r²SCAN run on SnSi4Ge5 in Imm2 finished: heat of formation = 0.06 eV per atom
AM05 run on BaCaHgP2 in Cmc21 (remark: doubtful: it includes the strain energy of another functional's geometry) finished: heat of formation = -0.88 eV per atom
r²SCAN run on MnNi5Ag6 in Immm finished: heat of formation = 0.26 eV per atom
GGA-PBEsol run on Ba3SSe2 in P-3m1 finished: heat of formation = -2.08 eV per atom
MS-PBEl run on SrMg2Ag2 in I4/mmm finished: heat of formation = -0.27 eV per atom
r²SCAN run on CaC2N2S2 in C2/c finished: heat of formation = -0.58 eV per atom
r²SCAN run on TiRh4Zn2Ge in P4/mmm finished: heat of formation = -0.72 eV per atom
OFR2 run on Ti2MoRh in Fm-3m finished: heat of formation = -0.52 eV per atom
GGA-PBEsol run on Ag2HfTeO6 in R3 finished: heat of formation = -1.49 eV per atom
SevenNet-l3i5 (machine-learned potential) run on Mo4Mn5CrNi2 in C2/m finished: heat of formation = -0.02 eV per atom
SOGGA run on MgSn2Se3 in Immm finished: heat of formation = -0.66 eV per atom
BEEF-vdW run on BaV3O8 in P21/m (remark: doubtful: it includes the strain energy of another functional's geometry) finished: heat of formation = -2.61 eV per atom
SCAN run on GaInO3 in R3m finished: heat of formation = -1.63 eV per atom
GGA-PBEsol run on Sc2PdCu2 in I4/mmm finished: heat of formation = -0.50 eV per atom
r²SCAN+rVV10 run on Ag2CuAl2 in I4mm finished: heat of formation = -0.03 eV per atom
GGA-PBEsol run on Mg2Cd2S3Se in C2 finished: heat of formation = -0.98 eV per atom